Computed values

With ωB97M-V//ωB97X-D3(BJ), we obtain for gaseous [AlMe2Cl]2 (name: chlorodimethylaluminium dimer) a Al 3p share of the extra electron's orbital in the rearranged anion of 42 %, a C 2p share of the extra electron's orbital in the rearranged anion of 16 %, a Cl 3p share of the extra electron's orbital in the rearranged anion of 11 %, a Al 3s share of the extra electron's orbital in the rearranged anion of 10 %, a H 1s share of the extra electron's orbital in the rearranged anion of 5 % and a C 2s share of the extra electron's orbital in the rearranged anion of 4 %.
Calculations on gaseous [AlH3]2 (name: aluminium trihydride dimer) with ωB97M-V//ωB97X-D3(BJ) yield a Al 3p share of the extra electron's orbital in the rearranged anion of 70 %, a Al 3s share of the extra electron's orbital in the rearranged anion of 15 %, a H 1s share of the extra electron's orbital in the rearranged anion of 10 %, a share of the extra electron's orbital in the rearranged anion that lies outside the free atoms' occupied shells of 5 % and a root-mean-square radius of the extra electron's orbital in the rearranged anion of 2.1 Å.